{"formula": "La8Cu2Ag", "sg": "C2/m", "case": "-2.4% biaxial strain in the (010) plane", "xc": "DFT (PBEsol)", "computed band gap Eg [eV]": 0.00}
{"formula": "LuPdSn2", "sg": "P4/nmm", "xc": "DFT (r2SCAN)", "lowest zone-centre optic mode frequency (negative when imaginary) [cm⁻¹]": 45.58}
{"formula": "triclinic C7H6N4S3", "sg": "P-1, no. 2", "xc": "DFT-LDA", "remark": "doubtful: it includes the strain energy of another functional's geometry", "formation energy from the elements [eV atom⁻¹]": 0.02}
{"formula": "hexagonal ReSTe", "sg": "P-6m2, no. 187", "xc": "DFT (PBEsol)", "remark": "doubtful: it includes the strain energy of another functional's geometry", "formation energy from the elements [eV atom⁻¹]": 0.02}
{"formula": "tetragonal AlHf5Zn4", "sg": "P4/mmm, no. 123", "xc": "MS-B86bl", "formation energy from the elements [eV atom⁻¹]": -0.22}
{"formula": "orthorhombic SSi", "sg": "Cmc2_1, no. 36", "case": "under uniaxial strain of +2.25% in the [100] direction", "xc": "r2SCAN+D3(BJ)", "remark": "doubtful: the cells may differ in a second way, such as a distortion that only some of them made, so their differences needn't come from the stated change", "computed smallest valence-to-conduction band gap at the same k-point [eV]": 0.356}
{"formula": "orthorhombic Hg2MgSe6Zn3", "sg": "Pmm2, no. 25", "xc": "PET-MAD-S 1.6 (machine-learned potential)", "volume per atom [Å^3/atom]": 25.5}
{"formula": "monoclinic CaCs2Te4Zn2", "sg": "C2/m, no. 12", "xc": "DFT (PBEsol)", "computed smallest valence-to-conduction band gap at the same k-point [eV]": 1.328}
{"formula": "tetragonal Al4CoNi3", "sg": "P4/mmm, no. 123", "xc": "PET-OMat-S (machine-learned potential)", "volume per atom [Å^3/atom]": 11.9}
{"formula": "hexagonal As2Bi2Hf3Ti", "sg": "P-6m2, no. 187", "xc": "WC", "remark": "doubtful: it includes the strain energy of another functional's geometry", "formation energy from the elements [eV atom⁻¹]": -0.65}
{"formula": "orthorhombic MgPo2Rb2", "sg": "Ibam, no. 72", "xc": "DFT (r2SCAN)", "density [g/cm³]": 4.627, "mean nearest-neighbor separation [Å]": 3.250, "unit-cell edge length a [Å]": 7.939, "lattice constant b [Å]": 15.11, "lattice parameter c [Å]": 7.339, "avg. NN distance at the Mg site (4 neighbors) [Å]": 2.901}
{"formula": "tetragonal Au2Ga3Zn", "sg": "P-4m2, no. 115", "xc": "OFR2", "average DOS within approximately ±0.4 eV of the Fermi level [states/eV per atom]": 0.337}
{"formula": "rhombohedral Cd2Ga2O5", "sg": "R3m, no. 160", "xc": "MACE-MPA-0 (machine-learned potential)", "lowest zone-centre optic mode frequency (negative when imaginary) [cm⁻¹]": 38.40}
{"formula": "rhombohedral LaSeTeTl", "sg": "R3m, no. 160", "xc": "AM05", "directional harmonic mean hole mass ⟨1/mh*⟩⁻¹ [m_0]": 0.298, "VRH shear modulus G [GPa]": 18.96, "polycrystalline Young's modulus (Hill) [GPa]": 47.78, "elastic stiffness constant C11 [GPa]": 60.34, "elastic stiffness constant C12 [GPa]": 18.25}
{"formula": "orthorhombic BPRu2Y", "sg": "Cmcm, no. 63", "xc": "PBEsol+DMFT", "largest long-lived d-shell local moment in the paramagnetic state [μ_B]": 0.061, "instantaneous d-shell moment (maximum over sites) [μ_B]": 1.485, "quasiparticle mass enhancement": 1.103}
{"formula": "Ru9O10", "sg": "P-1", "xc": "DFT (PBEsol)", "remark": "without LO-TO splitting", "highest-frequency Γ mode without LO–TO splitting [cm⁻¹]": 640}
{"formula": "tetragonal Cs2F5Fe", "sg": "P4/mmm, no. 123", "xc": "PET-OMat-S (machine-learned potential)", "VRH shear modulus G [GPa]": 11.29, "polycrystalline Young's modulus (Hill) [GPa]": 28.68, "maximum zone-centre phonon frequency ω_max of the modelled cell [cm⁻¹]": 491.4, "polycrystalline Poisson's ratio ν (Hill average)": 0.270, "polycrystalline P-wave velocity [km/s]": 3.087, "transverse wave speed cT in a polycrystalline solid [km/s]": 1.732}
{"formula": "CsSnH", "sg": "P21/m", "xc": "DFT (r2SCAN)", "formation energy from the elements [eV atom⁻¹]": -0.29}
{"formula": "monoclinic O6SbSr2Ta", "sg": "C2/m, no. 12", "case": "pressure: 6 GPa", "xc": "PET-OMAD-S (machine-learned potential)", "volume per atom [Å^3/atom]": 13.6}
{"formula": "tetragonal OSe3Sr4", "sg": "P4/mmm, no. 123", "xc": "r2SCAN-L", "me* [m_0]": 0.48}
{"formula": "cubic LiPtTaZn", "sg": "F-43m, no. 216", "xc": "PET-OMat-S (machine-learned potential)", "polycrystalline P-wave velocity [km/s]": 4.444, "transverse wave speed cT in a polycrystalline solid [km/s]": 2.315, "Debye temperature ΘD from the average sound velocity [K]": 314.6}
{"formula": "Nb2MoO8", "sg": "Cmm2", "case": "at 2.5 GPa", "xc": "MS-PBEl", "directional harmonic mean hole mass ⟨1/mh*⟩⁻¹ [m_0]": 2.284}
{"formula": "trigonal InSiTe3", "sg": "P-31m, no. 162", "case": "+4.5% shear, axes [11-20] and [1-100]", "xc": "rev-vdW-DF2", "median energy of optical excitations [eV]": 2.661, "E_strain [meV/atom]": 4.769, "shear stress [GPa]": 1.085}
{"formula": "monoclinic C6H18Si2Se", "sg": "C2/c, no. 15", "xc": "PBEsol+D3(BJ)", "remark": "doubtful", "directional harmonic mean hole mass ⟨1/mh*⟩⁻¹ [m_0]": 6.267}
{"formula": "orthorhombic Pb4Se2SnTe3", "sg": "Imm2, no. 44", "case": "ε_biax = +3% in the (010) plane", "xc": "hybrid DFT (HSE06)", "longest Sn–neighbour distance in the first coordination sphere [Å]": 3.299, "strain component in the direction normal to (010) [%]": -0.438}
{"formula": "rhombohedral NbS2", "sg": "R-3m, no. 166", "xc": "DFT-LDA", "volume per atom [Å^3/atom]": 18.4}
{"formula": "cubic MnNi7", "sg": "Im-3m, no. 229", "case": "using the MnFe7 cell parameters", "xc": "DFT (r2SCAN)", "magnetic moment per atom [μB/atom]": 1.04}
{"formula": "Zn2Pb3S3Se2", "sg": "R-3m", "xc": "DFT (r2SCAN)", "formation energy from the elements [eV atom⁻¹]": -0.59}
{"formula": "NbMnCoPt", "sg": "Pmmm", "xc": "RPA@PBEsol", "remark": "doubtful: it includes the strain energy of another functional's geometry", "formation energy from the elements [eV atom⁻¹]": -0.32}
{"formula": "triclinic C17H10N5O8S4", "sg": "P-1, no. 2", "xc": "HSE12s", "computed band gap Eg [eV]": 0.92}
{"formula": "cubic Pd2Si", "sg": "Fm-3m, no. 225", "xc": "optB86b-vdW", "average DOS within approximately ±0.2 eV of the Fermi level [states/eV per atom]": 0.596, "average Fermi velocity [10⁵ m/s]": 5.585}
{"formula": "trigonal Mo2SSe2Te", "sg": "P3m1, no. 156", "case": "ε_biax = +1% in the (0001) plane", "xc": "hybrid DFT (HSE06)", "computed smallest valence-to-conduction band gap at the same k-point [eV]": 0.915}